[HSE06] orthorhombic ZnSi2O5(001) surface (space group Cmcm), 4.9 Å thick layer: E_vac − E_VBM = 8.3 eV
[SevenNet-l3i5 (machine-learned potential)] InAsS4 (space group I-4), Ga substituting for In, 1 in 5: substitutional energy = -0.3 eV
[HSE06] NiF3, (11-20)-oriented film, ca. 10 Å thick: magnetization M = 0.2 μB/atom
[r2SCAN] TiMoCN (space group P63mc), P substituting for N, 1 in 8: DOS within ~0.4 eV of EF = 0.394 states/eV per atom, spin polarization around the Fermi energy = 20.48 %, net spin magnetisation per cell = 8.188 Bohr magnetons, largest atomic spin magnetic moment = 0.530 Bohr magnetons
[HSE06] monoclinic SnTe5(100) surface (space group P2/m), 5.5 Å thick layer (remark: doubtful: it includes the strain energy of another functional's geometry): γ_surf = 0.2 J/m2
[r2SCAN] monoclinic Mg2ZnN2(100) surface (space group C2/m), 4.6 Å thick layer: average nearest-neighbor distance = 2.005 Å, film thickness measured between the outermost atomic centers = 3.722 Å, shortest nearest-neighbor distance = 1.958 Å
[HSE12] SrSbO2Cl (space group Cmcm), (100) surface, 11.3 Å film: E_vac − E_VBM = 6.9 eV
[r2SCAN] orthorhombic Y5Ge3 (space group Fmmm), Zn on the Ge site (9-fold site), substituted fraction x = 1/12: substitutional energy = 1.4 eV
[HSE06] monoclinic CoCuF6 (space group C2/m) (remark: doubtful: the run may have ended in a false, metastable or unconverged electronic or spin state): calculated max. energy gap near EF = 2.562 eV, calculated HOMO-LUMO gap = 2.562 eV
[HSE06] tetragonal La2PdO2(100) surface (space group I4/mmm), 7.9 Å thick layer: calculated minimum direct band gap = 0.653 eV
[GAM] trigonal MoN (space group P3m1), Ti on the Mo site, substituted fraction x = 1/18: DOS within ~0.4 eV of EF = 0.553 states/eV per atom
[HISS] orthorhombic Hg2ZnS3(100) surface (space group Cmc21), 6.0 Å thick layer: calculated energy band gap = 2.9 eV
[vdW-DF-C09] tetragonal MgAg2GeO4 (space group I-4): mean atomic volume = 14 Å³/atom
[TM] tetragonal Ba4Rh2Ag (space group I-42d), Pt on the Ag site, substituted fraction x = 1/4: DOS within ~0.4 eV of EF = 0.468 states/eV per atom
[r2SCAN] Ca2InGa3Al4 (space group P-4m2), neutral Al-on-Ga antisite (4-fold site), 40-atom cell: average displacement of first-nearest-neighbor atoms away from the defect site = 0.019 Å, maximum host-atom displacement = 0.031 Å
[HSE06] ZrTiSnS6, neutral Zr on the Sn site in a sheet, 36 atoms per supercell: calculated max. energy gap near EF = 1.409 eV, calculated HOMO-LUMO gap = 1.409 eV